Calculated properties

Cl-terminated Si(111), reaction H2(g) + Cl* → H* + HCl(g) (exchange with a surface group; the two bonds swap partners) at a surface Si atom, 1.15 nm² slab cell; HSE06-D3(BJ)//r2SCAN+rVV10 (remark: not checked against measurements); E_ads before reaction (negative = bound): -0.04 eV; overall reaction energy, from separated reactants to separated products: 0.71 eV; E(adsorbed products) − E(separated reactants), before desorption: 0.52 eV; energy cost of desorbing the gaseous product from the surface: 0.19 eV
rock-salt MgO with 6 Be for Mg in 16 formula units, lowest arrangement found, stress-free, space group P1, pseudocubic axes a ≤ b ≤ c; r2SCAN+rVV10 (remark: not checked against measurements; the rock-salt cell is probably only metastable; the rock-salt cell is far from its ideal form); unit-cell dimension a: 4.183 Å; unit cell parameter b: 4.186 Å; c: 4.363 Å; formula-unit volume: 18.92 Å³; max. cell-angle deviation from 90°: 7.6 deg
Si–Si cleavage through H3PO4-assisted water attack on Si(SiH3)(OH)2-SiH3 (a molecular model of silicon) in aqueous solution, 1 M etchant, +3 explicit H2O, direct reaction, no adduct formed; LC-ωPBE-D3(BJ)/SMD//B3LYP-D4 (remark: this method missed its lab check; the change with temperature is unreliable); log10 of the pseudo-first-order Eyring rate constant per bond in s⁻¹ at 80 °C and 1 mol/L etchant: -4.5; log10 of the pseudo-first-order Eyring rate constant per bond in s⁻¹ at 160 °C and 1 mol/L etchant: -3.1
CHCHCHCCHC* → CCHCHCCHC* + H* on Rh(111); harmonic transition-state theory on rev-vdW-DF2 (remark: this method missed its lab check on barriers); log10 of the forward rate coefficient in s⁻¹ at 200 °C: 10.7; log10 of the forward rate coefficient in s⁻¹ at 300 °C: 11.1; log10 of the forward rate coefficient in s⁻¹ at 400 °C: 11.5; log10 of the site-normalized backward rate constant in s⁻¹ at unit coverages, 300 °C: 8.0